compound & symmetry & case & method & remark & energy of formation [eV] \\
\hline
SrNiSn$_2$Ge & I4mm & neutral Ni antisite on the Ge site, 25-atom cell, from the pure elements & r2SCAN+rVV10 & doubtful: it includes the strain energy of another functional's geometry & 1.1 \\
TiRhCuSn & F$\bar{4}$3m & neutral Ti antisite on the Cu site, 32-atom cell, from the pure elements & vdW-DF2 & doubtful & -0.4 \\
Tl$_2$InBiBr$_6$ & R3 & neutral Br self-interstitial, 30-atom cell, from the pure elements & MACE-MPA-0 (machine-learned potential) & - & -0.5 \\
Mg$_6$ZnAl & P$\bar{6}$m2 & neutral Al antisite on the Zn site, 48-atom cell, from the pure elements & DFT-r2SCAN & - & 0.2 \\
La$_5$Zn$_2$Sn & I4/mcm & neutral Sn antisite on the Zn site, 32-atom cell, from the pure elements & DFT-r2SCAN & - & -1.5 \\
NbRu$_5$NiAl$_5$ & I$\bar{4}$m2 & neutral Al monovacancy (site 3 of 3), 24-atom cell, from the pure elements & PET-MAD-S 1.6 (machine-learned potential) & - & 4.3 \\
W$_3$VS$_7$Se & Pm & neutral S monovacancy (site 4 of 7), 24-atom cell, from the pure elements & HSE06+D3(BJ) & doubtful: it includes the strain energy of another functional's geometry & 4.0 \\
Ba$_2$CaMg$_3$ & P4/mmm & neutral Ba monovacancy, 24-atom cell, from the pure elements & DFT-PBEsol & - & 1.6 \\
Nb$_3$Mo$_4$ & R3m & neutral Nb monovacancy (site 2 of 3), 28-atom cell, Mo-rich & DFT-HSE06 & doubtful: it includes the strain energy of another functional's geometry & 3.8 \\
Nb$_5$WC$_3$N$_3$ & P3m1 & neutral N monovacancy (site 1 of 3), 48-atom cell, from the pure elements & DFT-PBEsol & - & 3.8 \\
Sc$_5$Co$_2$Au & Fmmm & neutral Co monovacancy (site 2 of 2), 32-atom cell, from the pure elements & DFT-r2SCAN & - & 1.0 \\
Ni$_6$In$_2$C & P4/mmm & neutral N interstitial, 36-atom cell, from the pure elements & DFT-PBEsol & doubtful: the cell's symmetry or starting geometry may have kept it from a lower structure & 2.0 \\
YRhPt & Imma & neutral Rh monovacancy, 36-atom cell, from the pure elements & PET-OMat-S (machine-learned potential) & - & 1.8 \\
Mg$_3$Y & Pm$\bar{3}$m & neutral Y monovacancy, 32-atom cell, Y-rich & DFT-HSE06 & doubtful: it includes the strain energy of another functional's geometry & 1.9 \\
TaW$_6$Mo & Cmmm & neutral Mo monovacancy, 32-atom cell, from the pure elements & PET-OMAD-S (machine-learned potential) & - & 4.0 \\
Hf$_3$Co$_4$Ge$_2$Si$_2$ & Immm & neutral Ge antisite on the Co site, 33-atom cell, from the pure elements & r2SCAN+rVV10 & - & 1.2 \\
PtPbAsO6 & P312 & neutral As interstitial, 27-atom cell, from the pure elements & DFT-HSE06 & doubtful: it includes the strain energy of another functional's geometry & -1.2 \\
Ta$_3$Ru & Fm$\bar{3}$m & neutral Ta monovacancy (next to 4 Ru and 4 Ta), 32-atom cell, Ru-rich & DFT-PBEsol & - & 3.8 \\
CaIr$_2$SiGe & P4/nmm & neutral Ir antisite on the Ge site, 30-atom cell, from the pure elements & PET-OMAD-S (machine-learned potential) & - & 1.3 \\
Fe$_4$Pt$_3$Ni$_5$ & Pm & neutral Ni monovacancy (site 3 of 3), 24-atom cell, from the pure elements & PET-OMat-S (machine-learned potential) & - & 1.6 \\
MgTl$_2$SiTe$_4$ & I$\bar{4}$2m & neutral Te monovacancy, 32-atom cell, from the pure elements & DFT-r2SCAN & doubtful: it includes the strain energy of another functional's geometry & 2.0 \\
Ca$_2$Ir$_2$GeSi & P4mm & neutral Si monovacancy, 24-atom cell, from the pure elements & r2SCAN+rVV10 & - & 3.5 \\
WMoS$_2$SeTe & P3m1 & neutral Mo monovacancy (next to 6 Te), 36-atom cell, from the pure elements & PET-OMAD-S (machine-learned potential) & doubtful: it includes the strain energy of another functional's geometry & 2.0 \\
Zn6S5Se & P1 & neutral S interstitial, 36-atom cell, from the pure elements & DFT-HSE06 & doubtful: it includes the strain energy of another functional's geometry & 2.5 \\
MgPb$_4$Se$_5$ & C2/m & neutral Se monovacancy (site 3 of 3), 30-atom cell, from the pure elements & DFT (LDA) & doubtful: the cell isn't fully relaxed & 2.4 \\
SrTcO3 & Imma & neutral O vacancy (6-fold site), 30-atom cell, from the pure elements & DFT-PBEsol & - & 4.2 \\
Zn$_5$Se$_3$Te$_2$ & R3m & neutral Se antisite on the Te site (site 1 of 2), 40-atom cell, from the pure elements & optB88-vdW & doubtful: it includes the strain energy of another functional's geometry & -0.7 \\
K$_2$CdSn & Cmcm & neutral Cu interstitial, 32-atom cell, from the pure elements & DFT-r2SCAN & - & 1.3 \\
Ca2MgZn3 & P63/mmc & neutral Mg vacancy, 36-atom cell, from the pure elements & DFT (LDA) & doubtful: it includes the strain energy of another functional's geometry & 1.4 \\
FeCo7 & Fm-3m & neutral Fe-on-Co antisite (next to 12 Co), 32-atom cell, Fe-rich & r2SCAN+rVV10 & - & 0.0 \\
Sr$_3$ScIn$_{12}$ & P4/mmm & neutral In monovacancy (site 5 of 5), 32-atom cell, from the pure elements & DFT-r2SCAN & - & 0.8 \\
Sr$_3$FeCu$_2$O$_9$ & P$\bar{3}$ & neutral Sr monovacancy (site 2 of 2), 45-atom cell, from the pure elements & r2SCAN+rVV10 & - & 10.3 \\